Calculated properties

rhombohedral CdAl2O7B2 [R32, no. 155] by r2SCAN+rVV10 -> formation energy from the elements -2.70 eV/atom
hexagonal InNiLu [P-62m, no. 189] by r2SCAN meta-GGA -> formation energy from the elements -0.53 eV/atom
hexagonal Mg3Sc [P6_3/mmc, no. 194] by r2SCAN meta-GGA -> formation energy from the elements -0.03 eV/atom
Lu5ScGa10O24 [I4122] by r2SCAN meta-GGA -> formation energy from the elements -2.77 eV/atom
tetragonal ZrPuSb [I4/mmm, no. 139] by r2SCAN+rVV10 -> formation energy from the elements -0.74 eV/atom
Cs2PdBr4 [P42/mnm] by r2SCAN+rVV10 -> formation energy from the elements -1.36 eV/atom
tetragonal Al2Ba [P4/nmm, no. 129] by r2SCAN meta-GGA -> formation energy from the elements -0.29 eV/atom
rhombohedral LaBaF5 [R-3m, no. 166] by r2SCAN meta-GGA -> formation energy from the elements -4.33 eV/atom
cubic Pb2Cs2O3 [I2_13, no. 199] by r2SCAN meta-GGA -> formation energy from the elements -1.39 eV/atom
NaCl-type ThN by r2SCAN+rVV10 -> formation energy from the elements -1.80 eV/atom; vs expt.: formation enthalpy = -93.5 kcal/mol (single crystal, 298 K)
BiCdO2Br [I4mm] by HSE06+D3 -> formation energy from the elements -1.11 eV/atom
cubic Ni8Lu5La3 [Pm-3m, no. 221] by r2SCAN meta-GGA -> formation energy from the elements -0.28 eV/atom
rhombohedral Tl5Pt3Rb2 [R-3m, no. 166] by r2SCAN meta-GGA -> formation energy from the elements -0.23 eV/atom
tetragonal AgPdZr [I4mm, no. 107] by r2SCAN meta-GGA -> formation energy from the elements -0.47 eV/atom
hexagonal AlScO3 [P6_3cm, no. 185] by r2SCAN meta-GGA -> formation energy from the elements -3.57 eV/atom
tetragonal YNaPo2 [I4_1/amd, no. 141] by r2SCAN+rVV10 -> formation energy from the elements -1.25 eV/atom
TiPt2Al7 [I4/mmm] by r2SCAN meta-GGA -> formation energy from the elements -0.75 eV/atom
tetragonal Ga2CdS4 [P-42m, no. 111] by HSE06+D3 -> formation energy from the elements -0.81 eV/atom
SrCa3O4 [Cmmm] by r2SCAN meta-GGA -> formation energy from the elements -3.13 eV/atom
α-NaFeO2-type HfSrN2 [R-3m, no. 166] by r2SCAN meta-GGA -> formation energy from the elements -1.60 eV/atom
PbBrCl [Pnma] by r2SCAN+rVV10 -> formation energy from the elements -1.28 eV/atom
monoclinic Al2Mg2BaN4 [Cm, no. 8] by r2SCAN meta-GGA -> formation energy from the elements -1.20 eV/atom
hexagonal Al5CuSr3 [P-62m, no. 189] by r2SCAN meta-GGA -> formation energy from the elements -0.20 eV/atom
tetragonal Ir3Mg [I4/mmm, no. 139] by r2SCAN meta-GGA -> formation energy from the elements -0.18 eV/atom